First-principles data

InSiO3 in P-31m / SevenNet-l3i5 (machine-learned potential) / elastic stiffness coefficient c44 33.15 GPa / ν_H 0.304 / longitudinal acoustic velocity (polycrystalline average) 6.010 km s⁻¹ / polycrystalline shear wave velocity 3.190 km s⁻¹ / Debye temperature from elastic constants 439.3 K
tetragonal CoMn₂Si in I4/mmm / PBEsol (remark: doubtful) / elastic stiffness coefficient c44 161.0 GPa / ν_H 0.283 / longitudinal acoustic velocity (polycrystalline average) 7.112 km s⁻¹ / polycrystalline shear wave velocity 3.912 km s⁻¹ / Debye temperature from elastic constants 587.9 K
rhombohedral Ga₃In₄P₃As₄ in R3m / PET-OMat-S (machine-learned potential) / elastic stiffness coefficient c44 27.46 GPa / ν_H 0.268 / hardness (Vickers, empirical estimate) 4.639 GPa / longitudinal acoustic velocity (polycrystalline average) 4.460 km s⁻¹ / polycrystalline shear wave velocity 2.509 km s⁻¹ / Debye temperature from elastic constants 281.3 K
rhombohedral SbGaCl₆ in R-3 / SevenNet-0 (machine-learned potential) / elastic stiffness coefficient c44 19.45 GPa / ν_H 0.142 / longitudinal acoustic velocity (polycrystalline average) 3.361 km s⁻¹ / polycrystalline shear wave velocity 2.171 km s⁻¹ / Debye temperature from elastic constants 237.2 K
tetragonal Rh₅MgP in P4/mmm / SevenNet-l3i5 (machine-learned potential) / elastic stiffness coefficient c44 51.84 GPa / ν_H 0.359 / longitudinal acoustic velocity (polycrystalline average) 5.486 km s⁻¹ / polycrystalline shear wave velocity 2.571 km s⁻¹ / Debye temperature from elastic constants 351.3 K
trigonal In₄P₂AsSb in P3m1 / PBEsol / elastic stiffness coefficient c44 20.80 GPa / ν_H 0.309 / hardness (Vickers, empirical estimate) 3.662 GPa / longitudinal acoustic velocity (polycrystalline average) 4.081 km s⁻¹ / polycrystalline shear wave velocity 2.146 km s⁻¹ / Debye temperature from elastic constants 234.4 K
Sn2Ge5Se7 in R-3m / MACE-MPA-0 (machine-learned potential) / elastic stiffness coefficient c44 46.27 GPa / ν_H 0.292 / longitudinal acoustic velocity (polycrystalline average) 4.080 km s⁻¹ / polycrystalline shear wave velocity 2.212 km s⁻¹ / Debye temperature from elastic constants 254.8 K
AgInSn in F-43m, on the lattice of CuInSn / r²SCAN / elastic stiffness coefficient c44 19.07 GPa / ν_H 0.432 / longitudinal acoustic velocity (polycrystalline average) 4.096 km s⁻¹ / polycrystalline shear wave velocity 1.420 km s⁻¹ / Debye temperature from elastic constants 173.2 K
hexagonal InCu₆Cd in P-6m2 / PET-OMat-S (machine-learned potential) / elastic stiffness coefficient c44 26.81 GPa / ν_H 0.442
Ta6TiRu in I4/mmm / PET-MAD-S 1.6 (machine-learned potential) / elastic stiffness coefficient c44 63.07 GPa / ν_H 0.333 / longitudinal acoustic velocity (polycrystalline average) 3.937 km s⁻¹ / polycrystalline shear wave velocity 1.971 km s⁻¹ / Debye temperature from elastic constants 255.1 K
rhombohedral ZnRu₄Nb₃ in R-3m / PET-OMat-S (machine-learned potential) / elastic stiffness coefficient c44 61.16 GPa / ν_H 0.351 / longitudinal acoustic velocity (polycrystalline average) 5.547 km s⁻¹ / polycrystalline shear wave velocity 2.658 km s⁻¹ / Debye temperature from elastic constants 356.8 K
tetragonal Ga₂Sr₄C in I4₁/amd / SevenNet-l3i5 (machine-learned potential) / elastic stiffness coefficient c44 22.10 GPa / ν_H 0.255 / longitudinal acoustic velocity (polycrystalline average) 3.877 km s⁻¹ / polycrystalline shear wave velocity 2.223 km s⁻¹ / Debye temperature from elastic constants 235.1 K
InAlPSb in P3m1, on the lattice of InGaPSb / BEEF-vdW / elastic stiffness coefficient c44 21.91 GPa / ν_H 0.267 / longitudinal acoustic velocity (polycrystalline average) 4.521 km s⁻¹ / polycrystalline shear wave velocity 2.547 km s⁻¹ / Debye temperature from elastic constants 275.8 K
tetragonal Ni₄Nb in I4/m / SevenNet-0 (machine-learned potential) / elastic stiffness coefficient c44 84.32 GPa / ν_H 0.377 / longitudinal acoustic velocity (polycrystalline average) 5.650 km s⁻¹ / polycrystalline shear wave velocity 2.509 km s⁻¹ / Debye temperature from elastic constants 368.0 K
hexagonal Zr₆GeSb₂ in P-62m, P-62m-ordered, unlike-pair fraction 42% / PET-MAD-S 1.6 (machine-learned potential) / elastic stiffness coefficient c44 57.29 GPa / frequency of the highest optical mode at Γ in the computed cell 272.0 cm-1 / ν_H 0.323 / longitudinal acoustic velocity (polycrystalline average) 4.950 km s⁻¹ / polycrystalline shear wave velocity 2.533 km s⁻¹ / Debye temperature from elastic constants 301.1 K
rhombohedral CaBaSbBr in R-3m / SevenNet-0 (machine-learned potential) / elastic stiffness coefficient c44 15.32 GPa / ν_H 0.363 / longitudinal acoustic velocity (polycrystalline average) 3.216 km s⁻¹ / polycrystalline shear wave velocity 1.492 km s⁻¹ / Debye temperature from elastic constants 147.2 K
ScZrBi in I4/mmm / MACE-MPA-0 (machine-learned potential) / elastic stiffness coefficient c44 23.69 GPa / ν_H 0.324 / longitudinal acoustic velocity (polycrystalline average) 3.777 km s⁻¹ / polycrystalline shear wave velocity 1.928 km s⁻¹ / Debye temperature from elastic constants 221.6 K
Fe5B2Ga in I4/mcm / SevenNet-l3i5 (machine-learned potential) / elastic stiffness coefficient c44 83.34 GPa / ν_H 0.310 / longitudinal acoustic velocity (polycrystalline average) 5.559 km s⁻¹ / polycrystalline shear wave velocity 2.915 km s⁻¹ / Debye temperature from elastic constants 444.4 K
tetragonal InOsHf₂ in P4/mmm / PET-OMat-S (machine-learned potential) / elastic stiffness coefficient c44 38.40 GPa / ν_H 0.349 / longitudinal acoustic velocity (polycrystalline average) 3.622 km s⁻¹ / polycrystalline shear wave velocity 1.745 km s⁻¹ / Debye temperature from elastic constants 215.6 K
scheelite-type WPbO₄ in I4₁/a / MACE-MPA-0 (machine-learned potential) / elastic stiffness coefficient c44 17.06 GPa / ν_H 0.381 / longitudinal acoustic velocity (polycrystalline average) 3.529 km s⁻¹ / polycrystalline shear wave velocity 1.548 km s⁻¹ / Debye temperature from elastic constants 207.0 K
tetragonal CuRu₉Fe₂ in P4/mmm / PET-OMat-S (machine-learned potential) / elastic stiffness coefficient c44 168.4 GPa / ν_H 0.257 / longitudinal acoustic velocity (polycrystalline average) 6.080 km s⁻¹ / polycrystalline shear wave velocity 3.477 km s⁻¹ / Debye temperature from elastic constants 486.4 K
ZrNi2Si in P63/mmc / SevenNet-l3i5 (machine-learned potential) / elastic stiffness coefficient c44 52.76 GPa / ν_H 0.361 / longitudinal acoustic velocity (polycrystalline average) 5.854 km s⁻¹ / polycrystalline shear wave velocity 2.731 km s⁻¹ / Debye temperature from elastic constants 379.8 K
Sc4AlN5 in I4/m / MACE-MPA-0 (machine-learned potential) / elastic stiffness coefficient c44 169.3 GPa / ν_H 0.215 / longitudinal acoustic velocity (polycrystalline average) 9.912 km s⁻¹ / polycrystalline shear wave velocity 5.972 km s⁻¹ / Debye temperature from elastic constants 886.8 K
B2 RuHf in Pm-3m / PBEsol / elastic stiffness coefficient c44 85.46 GPa / ν_H 0.291 / longitudinal acoustic velocity (polycrystalline average) 5.024 km s⁻¹ / polycrystalline shear wave velocity 2.726 km s⁻¹ / Debye temperature from elastic constants 356.2 K
tetragonal Co₈Ti in I4/mmm / MEAM (force field) / elastic stiffness coefficient c44 106.6 GPa / ν_H 0.369 / longitudinal acoustic velocity (polycrystalline average) 5.628 km s⁻¹ / polycrystalline shear wave velocity 2.561 km s⁻¹ / Debye temperature from elastic constants 382.7 K
Y2SO6 in I-42m / MACE-MPA-0 (machine-learned potential) / elastic stiffness coefficient c44 15.94 GPa / ν_H 0.372 / longitudinal acoustic velocity (polycrystalline average) 6.307 km s⁻¹ / polycrystalline shear wave velocity 2.850 km s⁻¹ / Debye temperature from elastic constants 406.6 K; vs expt.: Y2SO6 (phase not stated): Debye temperature = 360 K (powder, calorimetric, common value for Y, La, Eu compounds, ±50 K)
hexagonal GaZnTi in P6₃/mmc / MACE-MPA-0 (machine-learned potential) / elastic stiffness coefficient c44 88.88 GPa / ν_H 0.202 / longitudinal acoustic velocity (polycrystalline average) 5.815 km s⁻¹ / polycrystalline shear wave velocity 3.554 km s⁻¹ / Debye temperature from elastic constants 472.7 K
rhombohedral Cu₄Ru₃ in R3m / PET-OMat-S (machine-learned potential) / elastic stiffness coefficient c44 67.82 GPa / ν_H 0.310 / longitudinal acoustic velocity (polycrystalline average) 5.401 km s⁻¹ / polycrystalline shear wave velocity 2.832 km s⁻¹ / Debye temperature from elastic constants 401.5 K
tetragonal Al₃CoNi₂ in P4/mmm, in the Pt₂CoAl₃ lattice / MACE-MPA-0 (machine-learned potential) / elastic stiffness coefficient c44 61.62 GPa / ν_H 0.258 / longitudinal acoustic velocity (polycrystalline average) 5.320 km s⁻¹ / polycrystalline shear wave velocity 3.039 km s⁻¹ / Debye temperature from elastic constants 421.7 K
Cd5OTe4 in I-4m2 / MACE-MPA-0 (machine-learned potential) / elastic stiffness coefficient c44 15.42 GPa / ν_H 0.357 / longitudinal acoustic velocity (polycrystalline average) 3.151 km s⁻¹ / polycrystalline shear wave velocity 1.488 km s⁻¹ / Debye temperature from elastic constants 158.1 K
cubic AlIrZrMg in F-43m / LDA / elastic stiffness coefficient c44 111.5 GPa / ν_H 0.309 / longitudinal acoustic velocity (polycrystalline average) 5.395 km s⁻¹ / polycrystalline shear wave velocity 2.836 km s⁻¹ / Debye temperature from elastic constants 374.5 K
trigonal PtTiS₂Se₂ in P-3m1 / rVV10 / elastic stiffness coefficient c44 14.24 GPa / ν_H 0.273